First-principles data

When H_i defect in amorphous In-Zn oxide, cation ratio In:Zn = 2:1 (mean over sites) is calculated with HSE06 + transition-state theory with r2SCAN prefactors (remark: a learned potential made the glass; not checked against measurements; leaves out hops that are too fast for the theory, which lowers the mean), the log10(rate/s⁻¹) at T = 400 °C, Grotthuss-type proton hop from O to O with the lowest barrier, charge +1 is 8.1.
We ran HSE06 (relaxed in HSE06) + transition-state theory with r2SCAN prefactors on interstitial O in amorphous In-Ga-Zn-O with an In:Ga:Zn atomic ratio of 10:1:1 (mean over sites) (remark: a learned potential made the glass; not checked against measurements; it may sooner change its charge at most sites; a lower hop is often missed) and found that its log₁₀ of the minimum-barrier O–O bond-hopping rate to another pair of O (per s), charge 0, at 100 °C is -6.4, its log₁₀ of the minimum-barrier O–O bond-hopping rate to another pair of O (per s), charge 0, at 250 °C is -0.8 and its log₁₀ of the minimum-barrier O–O bond-hopping rate to another pair of O (per s), charge 0, at 400 °C is 2.4.
When interstitial O in amorphous In-Ga-Zn oxide (In:Ga:Zn = 1:4:1) (mean over sites) is calculated with r2SCAN + transition-state theory (remark: a learned potential made the glass; not checked against measurements; it may sooner change its charge at some sites; a lower hop is often missed; leaves out hops that are too fast for the theory, which lowers the mean), the decimal logarithm of the per-second rate at which the extra oxide ion moves on over the lowest barrier, charge -2, at 100 °C is 1.1, the decimal logarithm of the per-second rate at which the extra oxide ion moves on over the lowest barrier, charge -2, at 250 °C is 4.5 and the decimal logarithm of the per-second rate at which the extra oxide ion moves on over the lowest barrier, charge -2, at 400 °C is 6.3.
When interstitial H in amorphous In-Ga-Sn-O with an In:Ga:Sn atomic ratio of 1:1:1 (mean over sites) is calculated with DD-PBE0 + transition-state theory with r2SCAN prefactors (remark: a learned potential made the glass; not checked against measurements; in r2SCAN it would probably ionise first at some sites; a larger cell would probably lower r2SCAN's barrier at some sites), the log₁₀ Γ (Γ in s⁻¹), minimum-barrier hop from metal-bonded H to hydroxyl, charge -1, T = 100 °C is 0.5, the log₁₀ Γ (Γ in s⁻¹), minimum-barrier hop from metal-bonded H to hydroxyl, charge -1, T = 250 °C is 4.3 and the log₁₀ Γ (Γ in s⁻¹), minimum-barrier hop from metal-bonded H to hydroxyl, charge -1, T = 400 °C is 6.4.
We ran DD-PBE0 + transition-state theory with r2SCAN prefactors on H_i defect in amorphous Sn-Zn oxide, cation ratio Sn:Zn = 1:1 (mean over sites) (remark: a learned potential made the glass; not checked against measurements; only 5 of 18 sites gave a value; in r2SCAN it would probably ionise first at most sites; a larger cell would probably lower r2SCAN's barrier at some sites) and found that its log₁₀ Γ (Γ in s⁻¹), minimum-barrier hop from metal-bonded H to hydroxyl, charge -1, T = 100 °C is 3.2, its log₁₀ Γ (Γ in s⁻¹), minimum-barrier hop from metal-bonded H to hydroxyl, charge -1, T = 250 °C is 6.1 and its log₁₀ Γ (Γ in s⁻¹), minimum-barrier hop from metal-bonded H to hydroxyl, charge -1, T = 400 °C is 7.7.
When an O vacancy holding one H in amorphous In-Ga-Sn oxide (In:Ga:Sn = 4:1:1) (mean over sites) is calculated with HSE06 + transition-state theory with r2SCAN prefactors (remark: a learned potential made the glass; not checked against measurements; in r2SCAN it would probably ionise first at some sites), the log10 hopping rate [s⁻¹], easiest (lowest-Ea) H hop among metals, charge +1, 100 °C is -11.5, the log10 hopping rate [s⁻¹], easiest (lowest-Ea) H hop among metals, charge +1, 250 °C is -4.5 and the log10 hopping rate [s⁻¹], easiest (lowest-Ea) H hop among metals, charge +1, 400 °C is -0.5.
When chlorine interstitial in low-density a-InGaZnO₄ with a density of 5.24 g cm⁻³ (mean over sites) is calculated with DD-PBE0 + transition-state theory with r2SCAN prefactors (remark: a learned potential made the glass; not checked against measurements; a lower hop is often missed; one hop doesn't show how mobile it is; leaves out hops that are too fast for the theory, which lowers the mean), the log10 of the lowest-barrier hop rate per second, charge -1, Cl moving to another site, at 100 °C is 2.6, the log10 of the lowest-barrier hop rate per second, charge -1, Cl moving to another site, at 250 °C is 5.5 and the log10 of the lowest-barrier hop rate per second, charge -1, Cl moving to another site, at 400 °C is 7.1.
We ran DD-PBE0 + transition-state theory with r2SCAN prefactors on an O vacancy in amorphous Ga-Sn-Zn oxide (Ga:Sn:Zn = 1:2:4) (mean over sites) (remark: a learned potential made the glass; not checked against measurements; in r2SCAN it would probably ionise first at most sites; a larger cell would probably lower r2SCAN's barrier at most sites) and found that its log10 k_hop(100 °C) in s⁻¹, minimum-Em vacancy jump, vacancy charge 0 is -6.6, its log10 k_hop(250 °C) in s⁻¹, minimum-Em vacancy jump, vacancy charge 0 is -0.7 and its log10 k_hop(400 °C) in s⁻¹, minimum-Em vacancy jump, vacancy charge 0 is 2.6.